Computed values

We ran AM05 on PdNi2Ge4 (R-3m) and found that its density of states within about 0.2 eV of the Fermi level is 0.346 states/eV per atom.
When TiV2Ru (#216) (3 GPa) is calculated with LAK, the volume is 14.2 Å³ per atom.
When V2Pd5Pt (#139) is calculated with rev-vdW-DF2 (remark: doubtful: it includes the strain energy of another functional's geometry), the formation energy is -0.27 eV per atom.
When FrCsPtH2 (#63) is calculated with DFT (r2SCAN), the volume is 27.1 Å³ per atom.
When Al2PSb (P-4m2) (+1% biaxial strain in the (110) plane) is calculated with DFT (r2SCAN), the volume is 24.9 Å³ per atom.
We ran optB88-vdW on K5NaO2Po (P4/mmm) and found that its formation energy is -1.18 eV per atom.
When AuCuF6 (#148) is calculated with SG4, the formation energy is -1.10 eV per atom.
We ran DFT (PBEsol) on Cu4AgIn (#65) (remark: without LO-TO splitting) and found that its highest zone-center phonon is 223 cm⁻¹.
When TiTa2Si2 (#127) is calculated with DFT (r2SCAN), the density of states within about 0.2 eV of the Fermi level is 0.251 states/eV per atom.
We ran evGW0@r²SCAN on Cd3MgS3Te (#160) and found that its calculated smallest direct gap is 2.223 eV.
When TiSi5Mo2Ru4 (#139) is calculated with DFT (r2SCAN), the volume is 13.1 Å³ per atom.
When Ti6GaAs2 (#189) is calculated with PET-OMat-S (machine-learned potential), the formation energy is -0.67 eV per atom.